Simulation summary

crystal  symmetry  case  method  remark  result
θ-aluminum(III) oxide  C2/m, monoclinic  V_O-V_O complex, in its lowest form at each charge  hybrid DFT (HSE06)  the supercell may bias an open shell's anisotropy; not checked against measurements  lowest principal value of the defect elastic dipole, q = -1, Fermi energy at the valence-band maximum (expansion positive) -6.5 eV; elastic dipole tensor, middle principal component, q = -1, EF at VBM, positive if the defect expands the lattice -1.6 eV; P_max(q = -1, EF = E_VBM), largest eigenvalue of the elastic dipole tensor (positive = expansion) 2.2 eV
beta-gallium sesquioxide  -  N_O-Li_Ga complex, in its lowest form at each charge  DD-r2SCAN  the supercell may bias an open shell's anisotropy; not checked against measurements  lowest principal value of the defect elastic dipole, q = +2, Fermi energy at the valence-band maximum (expansion positive) -1.0 eV; elastic dipole tensor, middle principal component, q = +2, EF at VBM, positive if the defect expands the lattice 1.7 eV; P_max(q = +2, EF = E_VBM), largest eigenvalue of the elastic dipole tensor (positive = expansion) 11.5 eV
elemental silicon-I  -  Ruᵢ center, in its lowest form at each charge  DD-r2SCAN  the spin is unsure  lowest principal value of the defect elastic dipole, q = +1, Fermi energy at the valence-band maximum (expansion positive) 0.3 eV; elastic dipole tensor, middle principal component, q = +1, EF at VBM, positive if the defect expands the lattice 0.3 eV; P_max(q = +1, EF = E_VBM), largest eigenvalue of the elastic dipole tensor (positive = expansion) 3.7 eV
cubic indium monophosphide  F-43m, cubic  V_P-N_P complex, in the lowest form on its migration path  DFT (r2SCAN)  a rival form or path lies close; this method missed its lab check  lowest principal value of the defect elastic dipole, q = +1, Fermi energy at the valence-band maximum (expansion positive) -19.0 eV; elastic dipole tensor, middle principal component, q = +1, EF at VBM, positive if the defect expands the lattice -13.3 eV; P_max(q = +1, EF = E_VBM), largest eigenvalue of the elastic dipole tensor (positive = expansion) -9.0 eV
w-aluminium nitride  -  Nᵢ-Nᵢ complex, in its lowest form at each charge  hybrid DFT (HSE06)  not checked against measurements  lowest principal value of the defect elastic dipole, q = +2, Fermi energy at the valence-band maximum (expansion positive) 15.8 eV; elastic dipole tensor, middle principal component, q = +2, EF at VBM, positive if the defect expands the lattice 23.9 eV; P_max(q = +2, EF = E_VBM), largest eigenvalue of the elastic dipole tensor (positive = expansion) 33.4 eV
bixbyite In2O3  Ia-3  F on O's site next to N on O's site, in its lowest form at each charge  DD-r2SCAN  the pair may not be bound; not checked against measurements  lowest principal value of the defect elastic dipole, q = +2, Fermi energy at the valence-band maximum (expansion positive) -0.2 eV; elastic dipole tensor, middle principal component, q = +2, EF at VBM, positive if the defect expands the lattice 4.9 eV; P_max(q = +2, EF = E_VBM), largest eigenvalue of the elastic dipole tensor (positive = expansion) 12.5 eV
ordered Hf₀.₅Zr₀.₅O₂  Pc, monoclinic  Brᵢ center, an ordered alloy, in the lowest form on its migration path  DFT (PBEsol)  a rival form or path lies close; not checked against measurements  lowest principal value of the defect elastic dipole, q = +1, Fermi energy at the valence-band maximum (expansion positive) 13.5 eV; elastic dipole tensor, middle principal component, q = +1, EF at VBM, positive if the defect expands the lattice 26.1 eV; P_max(q = +1, EF = E_VBM), largest eigenvalue of the elastic dipole tensor (positive = expansion) 30.1 eV
hafnium(IV) oxide  Pca2₁, orthorhombic  Hᵢ-C_O complex, in its lowest form at each charge  DFT (r2SCAN)  not checked against measurements  lowest principal value of the defect elastic dipole, q = +1, Fermi energy at the valence-band maximum (expansion positive) 3.4 eV; elastic dipole tensor, middle principal component, q = +1, EF at VBM, positive if the defect expands the lattice 8.5 eV; P_max(q = +1, EF = E_VBM), largest eigenvalue of the elastic dipole tensor (positive = expansion) 15.4 eV
4H-carborundum  -  V_Si-Ge_Si complex, in the lowest form on its migration path  hybrid DFT (HSE06)  a rival form or path lies close; the pair may not be bound; the supercell may bias an open shell's anisotropy; not checked against measurements  lowest eigenvalue of the elastic dipole tensor in charge state 0 (positive for lattice expansion) -22.4 eV; median of the three elastic dipole tensor eigenvalues for the defect with charge 0 (positive when the crystal tends to expand) -10.3 eV; highest principal component of the elastic dipole tensor, P_max (charge state 0, positive for expansion of the host) 5.5 eV
diamond-cubic germanium  -  Clᵢ center, in the lowest form on its migration path  DD-r2SCAN  a rival form or path lies close; the same calculation in r2SCAN missed its lab check  lowest principal value of the defect elastic dipole, q = +1, Fermi energy at the valence-band maximum (expansion positive) 5.8 eV; elastic dipole tensor, middle principal component, q = +1, EF at VBM, positive if the defect expands the lattice 7.0 eV; P_max(q = +1, EF = E_VBM), largest eigenvalue of the elastic dipole tensor (positive = expansion) 25.8 eV
carbon  Fd-3m, cubic  Hᵢ-Al_C complex, in its lowest form at each charge  DD-r2SCAN  -  lowest eigenvalue of the elastic dipole tensor in charge state 0 (positive for lattice expansion) 25.6 eV; median of the three elastic dipole tensor eigenvalues for the defect with charge 0 (positive when the crystal tends to expand) 40.2 eV; highest principal component of the elastic dipole tensor, P_max (charge state 0, positive for expansion of the host) 42.0 eV
α-quartz silicon(IV) oxide  -  P_Si center, in its lowest form at each charge  hybrid DFT (HSE06)  not checked against measurements  lowest principal value of the defect elastic dipole, q = -1, Fermi energy at the valence-band maximum (expansion positive) -4.0 eV; elastic dipole tensor, middle principal component, q = -1, EF at VBM, positive if the defect expands the lattice 1.5 eV; P_max(q = -1, EF = E_VBM), largest eigenvalue of the elastic dipole tensor (positive = expansion) 5.9 eV
alpha-gallium mononitride  -  B_Ga center, in its lowest form at each charge  hybrid DFT (HSE06)  not checked against measurements  lowest eigenvalue of the elastic dipole tensor in charge state 0 (positive for lattice expansion) -16.9 eV; median of the three elastic dipole tensor eigenvalues for the defect with charge 0 (positive when the crystal tends to expand) -16.9 eV; highest principal component of the elastic dipole tensor, P_max (charge state 0, positive for expansion of the host) -16.4 eV
MnP-type NiSi  Pnma  S on Si's site  DFT (PBEsol)  not checked against measurements  lowest eigenvalue of the elastic dipole tensor (positive for lattice expansion) 0.9 eV; P2, elastic dipole tensor eigenvalue with P1 ≤ P2 ≤ P3 (positive for expansion) 1.7 eV; maximum eigenvalue of the elastic dipole tensor Pij (positive = expansive) 2.1 eV
m-zirconium(IV) oxide  -  Hᵢ-Cl_O complex, in its lowest form at each charge  hybrid DFT (HSE06)  the supercell may bias an open shell's anisotropy; not checked against measurements  lowest principal value of the defect elastic dipole, q = -1, Fermi energy at the valence-band maximum (expansion positive) 2.9 eV; elastic dipole tensor, middle principal component, q = -1, EF at VBM, positive if the defect expands the lattice 11.8 eV; P_max(q = -1, EF = E_VBM), largest eigenvalue of the elastic dipole tensor (positive = expansion) 17.4 eV
InGaZnO4  P2/m  vacancy of O next to a vacancy of O, with its cations ordered, in its lowest form at each charge  DD-r2SCAN  not checked against measurements  lowest eigenvalue of the elastic dipole tensor in charge state 0 (positive for lattice expansion) -18.4 eV; median of the three elastic dipole tensor eigenvalues for the defect with charge 0 (positive when the crystal tends to expand) -17.0 eV; highest principal component of the elastic dipole tensor, P_max (charge state 0, positive for expansion of the host) -7.6 eV
β-trisilicon tetranitride  -  Sn_Si center, in its lowest form at each charge  DD-r2SCAN  not checked against measurements  lowest eigenvalue of the elastic dipole tensor in charge state 0 (positive for lattice expansion) 16.7 eV; median of the three elastic dipole tensor eigenvalues for the defect with charge 0 (positive when the crystal tends to expand) 19.9 eV; highest principal component of the elastic dipole tensor, P_max (charge state 0, positive for expansion of the host) 20.8 eV
A-type lanthanum sesquioxide  -  Oᵢ-Hᵢ complex, in its lowest form at each charge  hybrid DFT (HSE06)  the same atoms are lower as another defect; the pair may not be bound; the supercell may bias an open shell's anisotropy; not checked against measurements  lowest principal value of the defect elastic dipole, q = +2, Fermi energy at the valence-band maximum (expansion positive) 14.5 eV; elastic dipole tensor, middle principal component, q = +2, EF at VBM, positive if the defect expands the lattice 17.1 eV; P_max(q = +2, EF = E_VBM), largest eigenvalue of the elastic dipole tensor (positive = expansion) 20.6 eV
khatyrkite (copper dialuminide)  -  Pt_Al center  DFT (r2SCAN)  not checked against measurements  lowest eigenvalue of the elastic dipole tensor (positive for lattice expansion) -6.4 eV; P2, elastic dipole tensor eigenvalue with P1 ≤ P2 ≤ P3 (positive for expansion) -1.1 eV; maximum eigenvalue of the elastic dipole tensor Pij (positive = expansive) 1.5 eV
Si2N2O  Cmc21  vacancy of O next to a vacancy of O, in its lowest form at each charge  DD-r2SCAN  not checked against measurements  lowest principal value of the defect elastic dipole, q = +2, Fermi energy at the valence-band maximum (expansion positive) -24.7 eV; elastic dipole tensor, middle principal component, q = +2, EF at VBM, positive if the defect expands the lattice -1.7 eV; P_max(q = +2, EF = E_VBM), largest eigenvalue of the elastic dipole tensor (positive = expansion) 2.0 eV